Calculated properties

According to r2SCAN+rVV10, BaAg2BiSb (#129) has an atomic volume of 27.7 Å^3/atom.
At the r2SCAN level, ErPdSn (#62) shows a C11 of 153 GPa, a C12 of 54.8 GPa, a C13 of 62.1 GPa, a C22 of 169 GPa, a C23 of 114 GPa and a C33 of 173 GPa.
At the r2SCAN level, YMnRu (#74) shows a reflectivity for light of wavelength 450 nm of 54 %, a reflectivity for light of wavelength 550 nm of 55 %, a reflectivity for light of wavelength 633 nm of 59 % and a reflectivity for light of wavelength 650 nm of 59 %.
According to r2SCAN+rVV10, Ba8Pt3Cu (#166) has a Fermi-level DOS projected onto Ba 5d orbitals (per eV per Ba atom) of 0.69, a Fermi-level DOS projected onto Pt 5d orbitals (per eV per Pt atom) of 0.043 and a Fermi-level DOS projected onto Cu 3d orbitals (per eV per Cu atom) of 0.018.
At the r2SCAN level, HfZrNiIr (#216) shows a volume-specific absorption cross-section σ_abs/V of a small sphere in H₂O (400–700 nm) of 17 μm²/μm³ and a volume-specific absorption cross-section σ_abs/V of a small sphere in H₂O (700–1350 nm) of 6.0 μm²/μm³.
At the r2SCAN shifted to the HSE06 gap level, Zn3(OH)2F4 (#58) shows a direct absorption onset at α = 1 μm⁻¹ of 6.18 eV, a computed energy difference ΔE (absorption onset minus band gap) of 0.78 eV, a direct absorption onset at α = 10 μm⁻¹ of 7.42 eV, a 589 nm absorption coefficient due to k-conserving transitions of 0.00 per μm and an ideal solar cell efficiency for a 0.5 μm thick absorber with direct absorption only of 0.0 %.
According to r2SCAN, HfTaSi2As2 (#99) has a lightness (L*) of 73, a CIE a* of -1, a CIELAB b* (+ yellow, − blue) of -5 and a C* (CIELAB color) of 5.
According to r2SCAN+U, Sr3CoScO6 (#167) has a C11 of 229 GPa, a C12 of 82.2 GPa, a C13 of 60.4 GPa, a C33 of 316 GPa, a C44 of 72.7 GPa and a C14 of 8.4 GPa.
According to r2SCAN, NiCu3Au2 (#65) has a Fermi-level DOS projected onto Ni 3d orbitals (per eV per Ni atom) of 0.69, a Fermi-level DOS projected onto Cu 3d orbitals (per eV per Cu atom) of 0.12 and a Fermi-level DOS projected onto Au 5d orbitals (per eV per Au atom) of 0.057.
According to r2SCAN+rVV10, K2GaSbBr6 (#146) has a computed minimum direct band gap with spin-orbit coupling of 0.79 eV.
At the HSE06 level, CsAmNb2O7 (#26) shows a computed direct band gap of 2.70 eV.
At the r2SCAN+rVV10 level, Rb2CaSe2 (Ibam) shows an atomic volume of 37.7 Å^3/atom.